DFT results

Q: What does r2SCAN+rVV10 give for CO2 adsorbed on Si(111), with one CH3 on each top Si atom (coverage 0.87 per nm², intact) (remark: at best metastable, as a reacted form is lower in r2SCAN+rVV10)?
A: The q_ads (Bader, net) is -0.01 e and the adsorbate-induced shift of the vacuum level is 0.00 eV.

Q: What does r2SCAN+rVV10 give for O₂/fluorinated rutile-TiO₂(110) (F_t 5.2 nm⁻², F_br 5.2 nm⁻²) (adsorbed as the whole molecule, 0.87 per square nanometre) (remark: the surface is metastable, as it has a lower form)?
A: The q_ads (Bader, net) is 0.00 e, the adsorbate-induced shift of the vacuum level is -0.04 eV and the adsorbate magnetic moment, Hirshfeld spin analysis, magnitude is 1.99 μ_B.

Q: What does rev-vdW-DF2 give for CH₂CCCH₂CHC_ads on iridium (211)?
A: The total net Bader charge summed over the adsorbate atoms is -0.59 e, the adsorbate-induced work function change, one adsorbate per 1.09 nm² is -0.75 eV and the highest adsorbate normal-mode frequency (harmonic approximation) is 3101 cm⁻¹.

Task: estimate the rev-vdW-DF2 result for N adatom on Rh(111) precovered with 4.0 C atoms per nm² (1.01 nm² surface supercell).
Answer: total net Bader charge summed over the adsorbate atoms -0.64 e, change in work function due to adsorption 0.12 eV and highest adsorbate normal-mode frequency (harmonic approximation) 562 cm⁻¹